Calculated properties

formula  symmetry  system  functional  remark  result
β-silicon nitride  P63/m, No. 176  Si-Ti pair (Si_N–Ti_Si), charge +2, spin 3/2, on the N site with 3 Si at a mean 1.74 Å, about Cs symmetry, nucleus: Si with 4 N at 1.71 to 1.78 Å, 3.09 Å from the atom with the most spin, mean of 2 alike  HSE06  the ground state is unsure; the isotropic part lacks core polarization  ²⁹Si Fermi contact term -5.61 MHz; b(²⁹Si) (A∥ = a + 2b) -0.39 MHz
rhombohedral perovskite LAO  -  vacancy-vacancy pair (V_O–V_O), charge 0, atom: O with 2 Al at 1.89 to 1.92 Å and 4 La at 2.57 to 2.79 Å, 2.7 Å from the defect  HSE06 ΔSCF on r²SCAN geometries  such values missed their lab check  O 1s XPS chemical shift relative to the defect-free host 0.00 eV
amorphous indium-gallium oxide (2:1 In:Ga)  -  O atom (bonded to 4 In at 2.08 to 2.47 Å), non-defective cell, melt-quench realization 8  HSE06 on r²SCAN geometries  such values missed their lab check; a learned potential made the glass  NQCC C_Q for ¹⁷O -1.87 MHz
Ta3N5 in the amorphous state  -  reaction Ta-N + CH3OH → Ta-OCH3 + H-N of one molecule with one Ta-N bond, at one 1.91 Å Ta–N bond chosen for a low-energy product, with the attacked Ta bonded to 6 N and the leaving N bonded to 3 Ta at 95° and 112° to the bond, in the product  r²SCAN+rVV10  a learned potential made the glass; other bonds change too; the molecule falls apart with no barrier; the attacked bond doesn't fully break  interatomic distance from the attacked Ta center to the leaving-group N 2.01 Å; distance between the attacked Ta and the O of the molecule 2.19 Å; interatomic distance between the reacting molecule's O and the migrating H 2.28 Å; separation between the departing nitrogen and the hydrogen being transferred 1.02 Å
Si-C bond-breaking step in the aqueous etch of Si(OH)F2-CH3 (low-k organosilicate glass cluster model) by two HF  -  3 more waters included explicitly, 1 mol dm⁻³ etchant with its components already associated, proceeds associatively, not by the lowest path found  PBE0-D3(BJ)/SMD//B3LYP-D4  this method missed its lab check  overall free-energy barrier ΔG‡ (25 °C, largest climb from the reactants or any earlier minimum) 146.8 kJ mol⁻¹
amorphous gallium-zinc oxide (1:1 Ga:Zn)  -  Zn atom (with a share of the trapped electrons; neighbours O at 1.95, 1.96 and 2.50 Å; nearest metal Ga at 2.34 Å; 2.27 Å from the defect) at interstitial H (charge -1; as a hydroxyl; nearest metals Zn at 2.2 Å, Zn at 2.3 Å, Zn at 2.4 Å, Zn at 2.5 Å and Zn at 2.8 Å)  r²SCAN ΔSCF  not checked against measurements; a learned potential made the glass; metals trap two of the electrons; includes a lasting rearrangement of the glass; without the cell's charged background, about 0.2 eV higher per unit of positive charge  Zn 2p chemical shift in binding energy, referenced to the average of all Zn sites in the defect-free film 0.28 eV
aqueous Si-Ge scission with OH⁻ as the etching species (SiH2(GeH3)-GeH3 cluster for SiGe)  -  1 further explicit water, etchant at 1 mol/L, an alternative to the lowest path found, direct path with no adduct  ωB97M-V/C-PCM//B3LYP-D4  this method missed its lab check; with so few waters the barrier may be far off; ωB97M-V's barriers for Ge and SiGe are far above those from measured etch rates  overall free-energy barrier ΔG‡ (25 °C, largest climb from the reactants or any earlier minimum) 31.7 kJ mol⁻¹
Ti–N bond cleavage in Ti(OH)3-NHTi(OH)3 (a cluster model of an oxidized titanium nitride surface) by HF in aqueous solution  -  extra explicit waters: 3, etchant: 1 M, path: new group binds to the metal first  ωB97M-V/SMD//B3LYP-D4  this method missed its lab check; rough, as its top isn't a saddle; the metal has fewer neighbors than in many solids, so may react far more easily than its film; the metal may hold too few waters; ωB97M-V's barriers on metals are below measured ones; forms with a further bridge, which can be much lower, were left out  continuum solvation correction ΔΔG_solv to the free-energy barrier at 25 °C 56.2 kJ mol⁻¹; vibrational zero-point term in the activation Gibbs energy at T = 25 °C -8.6 kJ mol⁻¹; thermal correction to ΔH‡ at 25 °C (ZPE not included) -0.1 kJ mol⁻¹; -TΔS term in the Gibbs free energy barrier at 25 °C -1.4 kJ mol⁻¹
AlN(0001) surface with 75% of the surface Al sites terminated by OH and 25% by H2O  -  band of the Al-O stretch of OH2 bonded to Al (mixed with the motion of the slab's own bonds; 3 modes per cell), simulation cell of 1.0 nm²  rev-vdW-DF2  the slab has an unscreened polarization field  mean internuclear distance r of the bonds taking part in the stretch 1.861 Å
heavily doped AlP (F-43m) with 3.12% substitution of P by C ([C] = 7.6×10²⁰ cm⁻³)  -  periodically repeated neutral dopants, lattice constants fixed at the undoped r2SCAN values, no SOC  r2SCAN  not checked against measurements  E_V − E_F 0.121 eV; E_C − E_F 2.043 eV
the gas-phase dissociative electron attachment e⁻ + OsOF4 → OsOF3 + F⁻  -  -  CCSD(T)//ωB97X-D3(BJ)  not checked against measurements; some of this molecule's thresholds have a large triples correction  thermodynamic threshold energy at 0 K 0.27 eV
reaction Pt(Cp)* → Pt* + (Cp)* on Pt(111)  -  -  optB88-vdW//rev-vdW-DF2  this method puts whole depositions too far uphill  ΔE_r (each adsorbed species calculated separately) 0.13 eV
unmodified rhodium (111)  -  ordered monolayer of the thiol C11H22S (R-SH → RS* + ½ H2, R = undec-10-enyl), grafting density 5.36 molecules/nm², 1 per simulation cell  optB88-vdW on rev-vdW-DF2 geometries  not checked against measurements  average reaction energy per adsorbate (uncoated surface and gas as reference, negative = favourable) -2.91 eV
Ti(OiPr)4 adsorbed on bare rutile TiO2(110)  -  coverage 0.65 per nm², reacted: split into TiC9H21O3 (on O and Ti) and C3H7O (on Ti), 1 Ti-O bond opened  RPBE-D3//r²SCAN+rVV10  not checked against measurements; depends on the slab's thickness; other products may be lower  adsorption energy with surface reaction, referenced to the gas-phase molecule (exothermic negative) -2.82 eV
H3PO4-assisted hydrolysis of the Si–N bond in the silicon nitride cluster model Si(NH2)3-N(SiH3)2 in aqueous solution  -  microsolvated by 3 extra waters, 1 mol/L etchant, associative route, not the most favorable path found  PBE0-D3(BJ)/SMD//B3LYP-D4  this method missed its lab check; ωB97M-V's Si-N barriers are far below those from measured etch rates  overall free-energy barrier ΔG‡ (25 °C, largest climb from the reactants or any earlier minimum) 61.6 kJ mol⁻¹
am-Al2O3 with a surface OH concentration of 7.2 per nm²  -  surface O atom (bonded to Al, and to Si of the adsorbate; level with the adsorbate-free surface's top heavy atom) beside the adsorbed product of the step O-H* + Si2Cl6 → O-Si(SiCl3)Cl2* + HCl (SiCl3 = trichlorosilyl), adsorbed at an areal density of 0.90/nm²  r²SCAN on r²SCAN+rVV10 geometries  one small patch, and a learned potential made the glass; the surface is metastable, as it has a lower form; the product may have lower forms  Bader charge on O in the ground state -1.60 e; final-state partial charge on O from Bader analysis, including the charge of the core hole -0.90 e
SiF3I_ads → SiF2I_ads + F_ads on silicon-terminated Mo5Si3(110)  -  -  r²SCAN+rVV10//rev-vdW-DF2  the same calculation in rev-vdW-DF2 missed its lab check; the saddle is mainly another motion than the bond's breaking  activation barrier relative to the adsorbed reactant 1.03 eV; transition-state energy referenced to the vapour-phase reactant 0.62 eV
amorphous indium-gallium oxide (3:1 In:Ga)  -  In atom (neighbours O at 2.04, 2.07, 2.09, 2.26 and 2.29 Å; nearest metal Ga at 3.09 Å; 2.31 Å from the defect) at an O vacancy (charge +2; the missing O was bonded to 2 In and 2 Ga; nearest metals Ga at 2.3 Å, In at 2.3 Å, Ga at 2.4 Å, In at 2.6 Å and Ga at 3.4 Å)  HSE06 on r²SCAN geometries  such values missed their lab check, which had only other elements; a learned potential made the glass; includes a lasting rearrangement of the glass  ¹¹⁵In quadrupolar coupling constant C_Q -304 MHz; quadrupole asymmetry parameter η 0.54
amorphous mixed oxide of indium, gallium and zinc in the atomic proportions 1:1:4  -  In atom (neighbours O at 2.06, 2.15, 2.23, 2.23 and 2.39 Å; H at 1.83 Å; nearest metal Zn at 3.03 Å; 1.83 Å from the defect) at interstitial H (charge -1; as H on metal; nearest metals In at 1.8 Å, In at 2.1 Å, Zn at 2.2 Å, Zn at 2.4 Å and Zn at 3.2 Å)  r²SCAN ΔSCF  not checked against measurements; a learned potential made the glass; usually not the lowest form at this charge; without the cell's charged background, about 0.2 eV higher per unit of positive charge  In 3d chemical shift in binding energy, referenced to the average of all In sites in the defect-free film -0.26 eV
monoclinic zirconium dioxide  -  Ge-Hf pair (Ge_Zr–Hf_Zr), charge +1, spin 1/2, about C1 symmetry, nucleus: Hf with 7 O at 2.02 to 2.26 Å, part of the defect, 2.13 Å from the atom with the most spin  PBEsol on HSE06 geometries  the isotropic part lacks core polarization  ¹⁷⁷Hf isotropic hyperfine parameter a_iso -15.8 MHz; dipolar ¹⁷⁷Hf hyperfine coupling constant T (A∥ = a_iso + 2T) -0.61 MHz
Cu(111) (clean surface)  -  C atom (bonded to 3 H and C) of intact adsorbed RuCpEt(CO)2, adsorbed at an areal density of 1.14/nm²  PBEsol ΔSCF on r²SCAN+rVV10 geometries  not checked against measurements  core-level C 1s binding-energy shift (relative to C bonded to 3 H and C in gaseous RuCpEt(CO)2, after adding the adsorbate-free surface's work function) -0.95 eV
amorphous indium-zinc oxide (2:1 In:Zn)  -  In atom (bonded to 5 O; 2.50 Å from the defect) at an O vacancy holding one H (charge +1; as H on metal; the missing O was bonded to 3 In; nearest metals In at 2.1 Å, In at 2.2 Å, In at 2.5 Å, Zn at 3.1 Å and Zn at 3.1 Å)  HSE06 on r²SCAN geometries  such values missed their lab check, which had only other elements; a learned potential made the glass  ¹¹⁵In quadrupolar coupling constant C_Q 217 MHz
fluorinated m-HfO2(001) with 7.6 bridging F/nm²  -  surface F atom (bonded to 2 Hf, and to Hf of the adsorbate; 0.1 Å above the adsorbate-free surface's top heavy atom) beside intact adsorbed Hf(NMe2)4, adsorbed at an areal density of 0.95/nm²  r²SCAN on r²SCAN+rVV10 geometries  one of several forms of this termination; the surface is metastable, as it has a lower form  Bader charge on F in the ground state -0.78 e; final-state partial charge on F from Bader analysis, including the charge of the core hole -0.05 e
Sc at the (310)[001] Σ5 STGB of bcc Mo  -  substituted for Mo, areal solute concentration 6.37 atoms/nm²  r2SCAN  -  closest Sc-Mo approach 2.81 Å; smallest distance between two Sc atoms 3.15 Å; Sc solute Bader net charge 1.37 e; GB expansion along the plane normal, referenced to the clean GB 0.24 Å
bilayer of α-In2Se3-type Al2Te3 (fourfold side up) on α-In2Se3-type Al2Te3 (fourfold side down) in AbBcA CaBbC stacking  -  stacking notation starts at the bottom, capitals mark anions  rev-vdW-DF2  not checked against measurements; sensitive to the choice of valence shells  ΔE vs. AbBcA BcAaB stacking 17.77 meV per unit cell; interlayer distance between facing atomic planes 3.440 Å
O dangling bond (backed by two Al) with F in place of the O near the interface of amorphous Al2O3 on monolayer MoS2  -  d_int = 2.1 Å (in a-Al2O3, from interface #2)  r²SCAN+rVV10  one site in one model; not checked against measurements  passivation reaction energy (negative if exothermic) exchanging atoms with F2 molecules and O2 molecules (Fermi level at mid-gap of monolayer MoS2) -2.75 eV
amorphous In-Zn oxide (In:Zn = 1:2)  -  O atom (neighbours Zn at 1.97 Å (which has 4 O), Zn at 1.97 Å (5 O), In at 2.16 Å (5 O), In at 2.21 Å (5 O); 3.61 Å from the defect) at an O vacancy (charge +2; the missing O was bonded to 2 In and 2 Zn; nearest metals Zn at 2.1 Å, Zn at 2.3 Å, In at 2.4 Å, In at 2.4 Å and Zn at 2.8 Å)  r²SCAN with a full core hole  such values missed their lab check; a learned potential made the glass; includes a lasting rearrangement of the glass  E_onset(with defect) − E_onset(without defect) for the same atom's O K-edge absorption -0.04 eV; change in oxygen K-edge X-ray absorption centroid energy from that of the same atom without the defect 0.04 eV
HfZrO4  P21  Cd on Hf's site, an ordered alloy, in the growth that favours it most, with chemical potentials relative to the elements of -1.42 eV for Cd and -9.21 eV for Hf  r²SCAN with HSE06 band edges  not checked against measurements  formation energy (charge 0, Fermi level at VBM) 3.54 eV; formation energy (charge -1, Fermi level at VBM) 4.49 eV; formation energy (charge -2, Fermi level at VBM) 5.62 eV; defect formation energy E^f for a mid-gap Fermi level -0.09 eV
dangling bond of Si3≡Si• type near the Si(001)/HfO2 interface  -  0.7 Å into the Si from interface 2, the lower (001) face of Si against HfO2, total charge 0, reaction: Si-H → bare Si + H on a nearby anion  RPBE + transition-state theory with a kT/h prefactor  one path at one site in one model; the same calculation in HSE06 missed its lab check  log10 of the ZPE-corrected forward rate constant in s⁻¹ at 125 °C 0.0; log10 of the ZPE-corrected forward rate constant in s⁻¹ at 400 °C 5.5; zero-point-corrected log10 of the reverse reaction rate in s⁻¹ at 125 °C 5.3; zero-point-corrected log10 of the reverse reaction rate in s⁻¹ at 400 °C 8.7
GaN(0001) surface with 3/4 ML NH2 and 1/4 ML NH3 atop the surface Ga atoms  -  etch step *Ga + *NH2 + HCl(g) → *Ga-Cl + NH3(g) (HCl turning NH2 into NH3), cell area 1.05 nm²  r²SCAN+rVV10  not checked against measurements; a higher saddle may lie on the way; the polar slab has an unscreened field; the saddle covers only a later part of the step; the saddle may be that of another motion  reaction barrier with respect to the path's starting point 1.18 eV; TS energy relative to separated reactants 0.29 eV
RuAl  Pm-3m  Nb migration by the vacancy mechanism, starting from Nb on Ru's site and a vacancy of Ru, whose lowest pair has Nb moved to Al's site  RPBE on r²SCAN geometries  not checked against measurements; the host rearranges differently round the pair and the lone vacancy  vacancy–solute binding energy, positive for attraction 0.53 eV
Rh(CH2CHCH2)(CO)2 adsorbed on the mixed aluminum/rhodium-terminated (110) face of RhAl already covered with 4.0 Al(CH3) species per square nanometer  -  A = 1.01 nm²  optB88-vdW//rev-vdW-DF2  the same calculation in rev-vdW-DF2 missed its lab check on clean surfaces; an adsorbed state may be short-lived  chemisorption or physisorption energy (negative if bound) -2.50 eV; adsorption energy relative to that on the clean surface (positive = destabilized) 0.39 eV